rev-vdW-DF2 gives the midpoint configuration between AbC AcB and AbC BaC in antiparallel-stacked bilayer PtSe₂ (stacking listed bottom to top, anions in uppercase, under an out-of-plane electric field D/ε0, positive pointing up, fixed atomic positions) (remark: not checked against measurements) an energy relative to AbC AcB stacking at -2 V/nm of 29.19 meV per unit cell, an energy relative to AbC AcB stacking at -1 V/nm of 29.84 meV per unit cell, an energy relative to AbC AcB stacking at -0.4 V/nm of 30.20 meV per unit cell, an energy relative to AbC AcB stacking at 0 V/nm of 30.43 meV per unit cell, an energy relative to AbC AcB stacking at 0.4 V/nm of 30.65 meV per unit cell and an energy relative to AbC AcB stacking at 1 V/nm of 30.96 meV per unit cell.
DFT (LDA) predicts that the midpoint configuration between AbC AcB and AbC BaC in antiparallel-stacked bilayer HfS₂ (stacking listed bottom to top, anions in uppercase, under an out-of-plane electric field D/ε0, positive pointing up, fixed atomic positions) (remark: not checked against measurements) has an energy relative to AbC AcB stacking at -2 V/nm of 9.59 meV per unit cell, an energy relative to AbC AcB stacking at -1 V/nm of 10.08 meV per unit cell, an energy relative to AbC AcB stacking at -0.4 V/nm of 10.35 meV per unit cell, an energy relative to AbC AcB stacking at 0 V/nm of 10.53 meV per unit cell, an energy relative to AbC AcB stacking at 0.4 V/nm of 10.69 meV per unit cell and an energy relative to AbC AcB stacking at 1 V/nm of 10.93 meV per unit cell.